Calculated properties

Task: estimate the r2SCAN+rVV10 result for CdAl2Co4Mn (space group Pmmm).
Answer: D(E) averaged from about 0.2 eV below to about 0.2 eV above EF 0.468 states/eV per atom, degree of spin polarisation around EF 20.82 % and maximum spin magnetic moment on a single atom 3.059 μ_B

Task: estimate the r2SCAN+rVV10 result for InB3P3As (space group Cm) (at 4 GPa).
Answer: D(E) averaged from about 0.2 eV below to about 0.2 eV above EF 0.035 states/eV per atom

Q: What does LDA (VWN) give for ZnSc2YN (space group P4/mmm)?
A: The D(E) averaged from about 0.2 eV below to about 0.2 eV above EF is 0.870 states/eV per atom.

Q: What does r2SCAN+rVV10 give for Hf2TaS3Se3 (space group Cm) (constrained to the TaPt2S3Se3 lattice)?
A: The D(E) averaged from about 0.2 eV below to about 0.2 eV above EF is 0.289 states/eV per atom.